DFT-HSE06 gives the (10-10) surface of Mg3Pd2Ag3 (space group P-62m) (6.3 Å film) (remark: doubtful: it includes the strain energy of another functional's geometry) a surface formation energy of 1.22 J/m2.
DFT-r2SCAN gives a (110) slab of La<sub>2</sub>RhSn<sub>4</sub> (space group Amm2) (6.5 Å thick layer) an average nearest-neighbor distance of 2.799 angstrom, a vertical distance between the film's topmost and bottommost nuclei of 4.929 angstrom and a min. internuclear distance of 2.599 angstrom.
AM05 predicts that vanadium incorporated on the Ru sublattice in pyrite-type ruthenium dioxide (1 out of 8) has a mean density of states in a window of roughly ±0.4 eV centred on E<sub>F</sub> of 0.634 states/eV per atom.
MACE-MPA-0 (machine-learned potential) gives Hf5VAg4 (space group Cmmm) a formation energy from the elements of 0.00 eV atom⁻¹.